Simulation summary

## second transition state in the aqueous cleavage of the Ge-O bond of GeH2(GeH3)-OH (a cluster model of germanium) by OH⁻, 3 further explicit waters, etchant at 1 mol/L, associative path; at this point: Ge-O breaks and H transfer
B3LYP-D4/C-PCM results
interatomic distance r(Ge-O) for the bond to the departing group: 2.402 Å
magnitude of the imaginary wavenumber: 770 cm⁻¹